Calculated properties

According to LDA+U, MnMgTeO<sub>6</sub> [P312] (remark: not the ground state) has a lowest zone-center optical phonon frequency (negative if imaginary) of 177.9 cm-1.
At the HSE06 level, Nb2W5 [R-3m] (+0.5% biaxial strain in the (0001) plane) shows an average DOS within approximately ±0.2 eV of the Fermi level of 0.354 states/eV per atom and a strain energy of 1.235 meV atom⁻¹.
According to PBEsol, AuCaBa<sub>2</sub> [P4/mmm] has a bulk resistivity × MFP, directional mean of 21.07 10⁻¹⁶ Ω m², a basal-plane ρλ of 19.59 10⁻¹⁶ Ω m², an out-of-plane (c-axis) ρλ product of 24.83 10⁻¹⁶ Ω m², a Poisson's ratio ν<sub>H</sub> in the Hill approximation of 0.281, a polycrystalline longitudinal sound velocity of 2.524 km/s and a S-wave velocity of the polycrystalline material of 1.394 km/s.
According to LAK, InPdCuY [F-43m] has an average DOS within approximately ±0.2 eV of the Fermi level of 0.537 states/eV per atom and a mean Fermi velocity ⟨v<sub>F</sub>⟩ of 5.650 10⁵ m/s.